First-principles data

- hydrogenated a-SiC containing 42 atom % H (Si40C44H60 supercell), reaction Si-Si + H2S → Si-SH + H-Si of one molecule with one Si-Si bond, one 2.4 Å bond screened for low saddle-point energy, nearest neighbours 3 C plus 1 Si for the attacked Si and 3 C plus 1 Si for the leaving Si, whose remaining bonds lie 96°, 101° and 118° from this one: r²SCAN+rVV10 (remark: the glass is a bond-switching model) ZPE(pre-reaction complex) − ZPE(free molecule) − ZPE(empty glass) 0.06 eV
- TeO2 glass, reaction Te-O + NH3 → Te-NH2 + H-O of one molecule with one Te-O bond, one bond chosen as representative, 1.99 Å long, coordination 4 O at the attacked Te and 2 Te at the leaving O, angle at that O 123°: r²SCAN+rVV10 (remark: a learned potential made the glass; other bonds change too) ZPE(pre-reaction complex) − ZPE(free molecule) − ZPE(empty glass) 0.15 eV
- Zn2SiO4 glass, reaction Zn-O + CH3OH → Zn-OCH3 + H-O of one molecule with one Zn-O bond, at a representative 2.11 Å Zn–O bond, with the attacked Zn coordinated by 4 O, and the leaving O by 1 Si and 3 Zn at 83°, 85° and 125° to that bond: r²SCAN+rVV10 (remark: a learned potential made the glass; other bonds change too) ZPE(pre-reaction complex) − ZPE(free molecule) − ZPE(empty glass) 0.12 eV, ZPE(products) − ZPE(free reactant molecule) − ZPE(empty glass) 0.08 eV
- GeS2 glass, reaction S-S + H2O → S-OH + H-S of one molecule with one S-S bond, reacting bond 2.06 Å long, chosen for a low transition-state energy, attacked atom S bonded to 1 S and 1 Ge, leaving atom S bonded to 1 S and 1 Ge, angle 100° to the bond: r²SCAN+rVV10 (remark: a learned potential made the glass) ZPE(pre-reaction complex) − ZPE(free molecule) − ZPE(empty glass) 0.05 eV, ZPE(products) − ZPE(free reactant molecule) − ZPE(empty glass) 0.01 eV
- WO3 glass, reaction W-O + H2O → W-OH + H-O of one molecule with one W-O bond, scissile bond of 1.84 Å chosen to give a low-energy product, attacked W center 4-fold coordinated by O, departing O 2-fold by W with a bond angle of 122°: r²SCAN+rVV10 (remark: a learned potential made the glass; other bonds change too; its cells are open ones, with large voids) ZPE(pre-reaction complex) − ZPE(free molecule) − ZPE(empty glass) 0.11 eV, ZPE of the transition state minus that of the free gas and the empty glass -0.02 eV
- amorphous TiSi2O6, reaction Si-O + NH3 → Si-NH2 + H-O of one molecule with one Si-O bond, at one 1.61 Å bond picked as typical, with the attacked Si bonded to 4 O, and the leaving O to 2 Si at an angle of 134° to the bond: r²SCAN+rVV10 (remark: a learned potential made the glass; other bonds change too; counted from a lower form of the glass) ZPE(pre-reaction complex) − ZPE(free molecule) − ZPE(empty glass) 0.15 eV
- amorphous Ta3N5, reaction Ta-N + H2 → Ta-H + H-N of one molecule with one Ta-N bond, at one 2.15 Å bond picked as typical, with the attacked Ta bonded to 6 N, and the leaving N to 4 Ta at angles of 77°, 103° and 163° to the bond: r²SCAN+rVV10 (remark: a learned potential made the glass; other bonds change too) ZPE(pre-reaction complex) − ZPE(free molecule) − ZPE(empty glass) 0.23 eV
- amorphous SiOCN (hydrogen content 11 at.%, cell composition Si40O40N18C10H14), reaction Si-O + CH3OH → Si-OCH3 + H-O of one molecule with one Si-O bond, one bond chosen as representative, 1.64 Å long, coordination 2 O + 2 C at the attacked Si and 2 Si at the leaving O, angle at that O 120°: r²SCAN+rVV10 (remark: the glass is a bond-switching model) ZPE(pre-reaction complex) − ZPE(free molecule) − ZPE(empty glass) 0.05 eV
- phosphorus-doped oxide (PSG) with 1 P per 8 Si (Si32P4O74 cell), reaction P-O + CH3OH → P-OCH3 + H-O of one molecule with one P-O bond, at a representative 1.56 Å P–O bond, attacked P coordinated by 4 O, leaving O by 1 P and 1 Si, P–O–Si angle 144°: r²SCAN+rVV10 (remark: the glass is a bond-switching model) ZPE(pre-reaction complex) − ZPE(free molecule) − ZPE(empty glass) 0.07 eV, ZPE(products) − ZPE(free reactant molecule) − ZPE(empty glass) 0.08 eV
- silicon-rich hydrogenated amorphous silicon nitride (SiN:H) with 13% H (modelled as Si52N56H16), reaction Si-H + HCl → Si-Cl + H2 of one molecule with one Si-H bond, at one 1.48 Å bond picked as typical, with the attacked Si bonded to 1 H and 3 N, and the leaving H to 1 Si: r²SCAN+rVV10 (remark: the glass is a bond-switching model) ZPE(pre-reaction complex) − ZPE(free molecule) − ZPE(empty glass) 0.06 eV, ZPE of the transition state minus that of the free gas and the empty glass 0.02 eV, ZPE of products minus ZPE of reactants (free gas and empty glass as reactants, by-product removed to the gas phase) -0.11 eV
- amorphous SiOₓ with x = 1.5 (modelled as Si44O66), reaction Si-O + NH3 → Si-NH2 + H-O of one molecule with one Si-O bond, at one 1.63 Å bond picked as typical, with the attacked Si bonded to 4 O, and the leaving O to 2 Si at an angle of 156° to the bond: r²SCAN+rVV10 (remark: the glass is a bond-switching model) ZPE(pre-reaction complex) − ZPE(free molecule) − ZPE(empty glass) 0.09 eV, ZPE of the transition state minus that of the free gas and the empty glass 0.07 eV, ZPE(products) − ZPE(free reactant molecule) − ZPE(empty glass) 0.09 eV
- amorphous HfSiO4, reaction Si-O + H2S → Si-SH + H-O of one molecule with one Si-O bond, at one 1.62 Å bond picked as typical, with the attacked Si bonded to 4 O, and the leaving O to 2 Si at an angle of 138° to the bond: r²SCAN+rVV10 (remark: a learned potential made the glass) ZPE(pre-reaction complex) − ZPE(free molecule) − ZPE(empty glass) 0.12 eV, ZPE of the transition state minus that of the free gas and the empty glass 0.01 eV
- Al2SiO5 glass, reaction Al-O + HBr → Al-Br + H-O of one molecule with one Al-O bond, attack on the Al of one AlO5 unit, at a 1.92 Å bond selected for a low-lying TS and product, leaving O shared by 3 Al at 124° and 127° to that bond: r²SCAN+rVV10 (remark: a learned potential made the glass) ZPE(pre-reaction complex) − ZPE(free molecule) − ZPE(empty glass) 0.05 eV, ZPE of the transition state minus that of the free gas and the empty glass 0.01 eV